Simulation summary

| Formula | System | Method | Remark | ΔE_seg for the most stable segregation site, bulk Ru substitutional reference (negative = attractive) [eV] |
|---|---|---|---|---|
| Sn at the Ru/TiN coincidence phase boundary, (0001) plane of Ru against the N-terminated (111) plane of TiN | 1 solute per 1.01 nm², 16:13 surface unit cell match, twist angle 13.9°, TiN strain 0.3% and 0.3% | RPBE | not checked against measurements; an idealized interface, with no sites tried inside the TiN | -0.34 |